Simulation summary

monoclinic K2TiGeSi2O9 (P21/m, No. 11) by r2SCAN+U → average volume per atom 13.6 Å3/atom
rhombohedral La7Cu6RhO21 (R-3, No. 148) by r2SCAN → shear modulus of elasticity 65 GPa, Young's modulus 173 GPa
monoclinic CsY2InSe4 (Pm, No. 6) by r2SCAN → average volume per atom 32.4 Å3/atom
cubic Be4Se3S (P-43m, No. 215) by HSE06 → theoretical bandgap energy 3.43 eV